Computed values

[HSE06 ΔSCF on r²SCAN+rVV10 geometries] ZrO2(-111) (monoclinic, clean surface), surface Zr atom (bonded to 5 O, and to Cl of the adsorbate; 0.8 Å below the adsorbate-free surface's top heavy atom) beside the adsorbed product of the step TiCl3* → TiCl2* + Cl* (earlier: TiCl4 dissociates at its bond to Cl), surface coverage 0.75 nm⁻² (remark: its lab check passed, but had no case like this; its calibration, in a metal, may not carry over; the product may have lower forms; less sure for a transition metal in a compound): Zr 3d5/2 core ionization energy (relative to the vacuum level of the surface with no adsorbate, calibrated using one experimental peak) = 186.81 eV